DFT results

[TASK] interstitial H near the interface of HfO2/SiO2 on Si(001), 0.7 Å into the Si from interface 1, the upper (001) face of Si against SiO2, bonded to 2 Si at charge +1, bonded to 1 Si at charge -1 (remark: one site in one model; the same calculation in HSE06 missed its lab check): ε(+1/-1) − E_VBM, Si = 0.76 eV
[DFT (r2SCAN)] Si dangling-bond defect of the Si_2O≡Si type near the interface of SiO2 on Si(001), 1.3 Å into the Si from interface 1 (remark: one site in one model; the same calculation in HSE06 failed its lab check): ε(+1/0) − E_VBM, Si = 0.00 eV
[TASK] missing N atom near the interface of a Si3N4 film on Si(001), 0.2 Å into the amorphous Si3N4 from interface 2, at a site bonded to 3 Si (remark: one site in one model; a nearby site is lower; a lower state of another sort isn't counted; the same calculation in HSE06 missed its lab check): ε(+1/0) − E_VBM, Si = 0.47 eV
[TASK] missing N atom near the interface of a Si4O5N2 film on Si(001), 0.6 Å into the Si from interface 1, at a site bonded to 3 Si (remark: one site in one model; one charge is only metastable; the carrier is trapped on other atoms nearby; the same calculation in HSE06 missed its lab check): ε(+1/0) − E_VBM, Si = -0.17 eV
[HISS] missing O atom near the interface of a HfO2 film on Si(001), 5.3 Å into the amorphous HfO2 from interface 1, the upper (001) face of Si against HfO2, at a site bonded to 3 Hf (remark: one site in one model; one charge is only metastable; the defect moves or rebonds away from this site; not converged with the cell's size; a lower structure may be missing; the same calculation in HSE06 missed its lab check): ε(+2/+1) − E_VBM, Si = 2.72 eV